Q: What does DFT (PBEsol) give for P_{Te} in Mg₂Cd₂S₃Te (P3m1, trigonal) (sublattice concentration 1/4) (remark: doubtful: the moment doesn't fit the electron count, so bands are partly filled on this k-mesh)?
A: The net spin magnetization integrated over the cell is 0.556 μB and the maximum local spin moment is 0.128 μB.

Q: What does r2SCAN+rVV10 give for In_{Pb} in BaPbHf₂O₆ (Amm2, orthorhombic) (sublattice concentration 1/4)?
A: The net spin magnetization integrated over the cell is 1 μB and the maximum local spin moment is 0.225 μB.

Q: What does DFT-LDA give for Au_{Ga} (2-fold site) in FeGa₃ (P4₂/mnm, tetragonal) (8.33% Au-doped) (remark: doubtful: the moment doesn't fit the electron count, so bands are partly filled on this k-mesh)?
A: The net spin magnetization integrated over the cell is 1.827 μB and the maximum local spin moment is 0.922 μB.

Task: estimate the HLE17 result for Sb_{Mg} (site 1 of 2) in MgS₂O₇ (P-1, triclinic) (25% Sb-doped).
Answer: net spin magnetization integrated over the cell 1 μB and maximum local spin moment 0.463 μB

Task: estimate the TM result for Ge_{As} (site 2 of 2) in In₇P₃As₄ (R3, rhombohedral) (sublattice concentration 1/8) (remark: doubtful).
Answer: net spin magnetization integrated over the cell 0.245 μB and maximum local spin moment 0.036 μB

Task: estimate the DFT (PBEsol) result for As_{S} in Mg₄STe₃ (Pmn2₁, orthorhombic) (sublattice concentration 1/4).
Answer: net spin magnetization integrated over the cell 1 μB and maximum local spin moment 0.329 μB

Task: estimate the r2SCAN meta-GGA result for In_{Ge} in alpha-cristobalite GeO₂ (sublattice concentration 1/8).
Answer: net spin magnetization integrated over the cell 1 μB and maximum local spin moment 0.441 μB

Q: What does AM05 give for a neutral Sr vacancy in Sr2RuFeO6 (C2/m) (40-atom cell) (remark: doubtful: the moment doesn't fit the electron count, so bands are partly filled on this k-mesh)?
A: The net spin magnetization integrated over the cell is 19.81 μB and the maximum local spin moment is 3.493 μB.